GaAs, Ga_As-Ga_As, charge -1, spin 1/2, about C1 symmetry, nucleus: As with 4 Ga at 2.45 to 2.47 Å, 3.99 Å from the atom with the most spin by PBEsol on HSE06 geometries (remark: sensitive to the k-mesh) -> CQ(⁷⁵As) -9.86 MHz, Voronoi atomic spin population ρ 0.042 electrons